{"formula": "orthorhombic Ga5P3As2", "sg": "Imm2, no. 44", "xc": "DFT-r2SCAN", "hole mass (harmonic mean over directions) [m_e]": 0.211}
{"formula": "NaAlSnO4", "sg": "I-4", "xc": "TM", "volume [Å³/atom]": 15.2}
{"formula": "hexagonal discandium carbide", "sg": "P6_3mc, no. 186", "xc": "DFT-r2SCAN", "remark": "doubtful", "resistivity from phonons at 300 K (in the basal plane) [μΩ cm]": 36.35, "resistivity from phonons at 300 K (along c) [μΩ cm]": 170.7, "electron-phonon coupling constant λ": 0.225, "electrons' mean free path at 300 K [nm]": 4.960}
{"formula": "trigonal Ba2NiPt2", "sg": "P-3m1, no. 164", "xc": "DFT-r2SCAN", "volume [Å³/atom]": 32.1}